DFT results

[ωB97M-V/SMD//B3LYP-D4 with no outer waters] [Ce(H3SiO4)2(H2O)6]+ in water, square antiprismatic, doublet, ligand bound by 2 O, protonated at O ×6; ligand, in any protonation state: silicate: intrinsic atomic orbital partial charge on cerium = 1.41 e, ⟨q_IAO(H3SiO4)⟩ per ligand = -0.55 e, average H2O ligand charge (IAO) = 0.12 e, net atomic charge of the most positive H from IAO population analysis = 0.426 e, Ce spin population = 1.01